First-principles data

trigonal Al2Ti2C3O (space group P-3m1)
functional: hybrid DFT (HSE06)
calculated band gap Eg: 0.00 eV